Formula, Symmetry, Method, Remark, ΔEf [eV atom⁻¹]
InGa3NAs3, #6, rSCAN, doubtful: it includes the strain energy of another functional's geometry, -0.29